First-principles data

Q: What does HSE06 on r2SCAN geometries give for an O atom (bonded to 4 Zn; 2.85 Å from the defect) at an O vacancy holding one H (charge -1; as H on metal; the missing O was bonded to 1 Ga and 2 Zn; nearest metals Zn at 1.9 Å, Ga at 2.0 Å, Zn at 2.1 Å, Ga at 2.6 Å and Zn at 2.9 Å) in InGaZnO4 in the amorphous phase (remark: such values missed their lab check; a learned potential made the glass; metals trap two of the electrons, and in HSE06 such forms are almost never as stable as charge +1; includes a lasting rearrangement of the glass)?
A: The ¹⁷O QCC (C_Q) is -1.91 MHz.